crystal & symmetry & functional & rms displacement u_rms of Ba along [100] at T = 298 K [Å] & square root of the b-axis mean-square displacement of Ba at 298 K [Å] & rms displacement of Ba along c at 298 K [Å] & rms displacement u_rms of Zn along [100] at T = 298 K [Å] & square root of the b-axis mean-square displacement of Zn at 298 K [Å] & rms displacement of Zn along c at 298 K [Å] \\
\hline
BaZnMnSe3 & Cmcm & r2SCAN+rVV10 & 0.094 & 0.106 & 0.147 & 0.104 & 0.108 & 0.113 \\